Simulation summary

## tetragonal SrC2 (I4/mmm)
HSE06 results
cell parameter a: 4.111 angstrom
c lattice constant: 6.794 angstrom
crystallographic density D_x: 3.229 g/cm³
mean nearest-neighbour distance: 1.758 angstrom
shortest C nearest-neighbour distance: 1.252 angstrom
d_max from C to its first coordination shell: 1.252 angstrom
experiment: a = 4.12, c = 6.69 Å (C11), density = 3.26 g/cm³ (X-ray density)

## Cs₃H₂F (Immm, orthorhombic)
r2SCAN results
cell parameter a: 4.389 angstrom
unit cell dimension b: 6.225 angstrom
c lattice constant: 13.26 angstrom
crystallographic density D_x: 3.848 g/cm³
mean nearest-neighbour distance: 3.070 angstrom
shortest Cs nearest-neighbour distance: 3.026 angstrom

## SrRu₂GeAs (I4mm, tetragonal), +1% isotropic strain within the (001) plane
r2SCAN results
cell parameter a: 4.295 angstrom
c lattice constant: 10.52 angstrom
crystallographic density D_x: 7.484 g/cm³
mean nearest-neighbour distance: 2.620 angstrom
shortest As nearest-neighbour distance: 2.428 angstrom
d_max from As to its first coordination shell: 2.428 angstrom

## InAl₃N₄ (Amm2, orthorhombic), -1.5% isotropic strain within the (001) plane
r2SCAN results
cell parameter a: 3.145 angstrom
unit cell dimension b: 6.324 angstrom
c lattice constant: 9.225 angstrom
crystallographic density D_x: 4.558 g/cm³
mean nearest-neighbour distance: 1.909 angstrom
shortest N nearest-neighbour distance: 1.842 angstrom